Simulation summary

compound	system	functional	remark	Arrhenius E<sub>a</sub> of defect diffusivity D, charge +2, 100–400 °C [eV]	log10 of the frequency factor D<sub>0</sub> for diffusion in cm²/s, charge +2, 100–400 °C
O vacancy in a-InGaZnO<sub>4</sub> (quench rate 270 K/ps)	simulation cell of 168 atoms, sample ID 3	HISS + transition-state theory with r2SCAN prefactors	a learned potential made the glass; not checked against measurements; corrected for the glass's own relaxation	1.41	-0.8